Calculated properties

| crystal | symmetry | functional | result |
|---|---|---|---|
| hexagonal monocalcium aluminate | - | GW (G0W0 from r2SCAN) | calculated band gap 7.35 eV |
| tetragonal B2Fe5Hf2Mn | #127 | r2SCAN | energy of formation -0.22 eV per atom |
| Ag2SbTe2 | P-1 | r2SCAN+rVV10 | mean Bader charge (Ag) 0.14 e; mean Bader charge (Sb) 0.34 e; mean Bader charge (Te) -0.31 e |
| Fe2NbAl | P4/mmm | r2SCAN | reflectance (450 nm) 56 %; reflectance (550 nm) 57 %; reflectance (633 nm) 59 %; reflectance (650 nm) 59 % |
| tetragonal Co2Eu3In15 | #127 | r2SCAN | states at the Fermi level per eV per atom of its element (Eu 5d) 0.34; states at the Fermi level per eV per atom of its element (Eu 4f) 0.37; states at the Fermi level per eV per atom of its element (Co 3d) 0.98; states at the Fermi level per eV per atom of its element (In 5s) 0.069; states at the Fermi level per eV per atom of its element (In 5p) 0.22 |
| monoclinic SnTe5Zr4 | #12 | r2SCAN+rVV10 | permittivity at 633 nm (ε1) 4.9; permittivity at 633 nm (ε2) 12 |
| monoclinic AsB3O6 | #5 | r2SCAN | hole mass (at 3° from the normal to the bc plane) 2.5 m_e; hole mass (along b) 3.6 m_e; hole mass (at 3° from c) 7.0 m_e |
| orthorhombic CuSc3 | #63 | r2SCAN | states at the Fermi level 0.86 per eV per atom |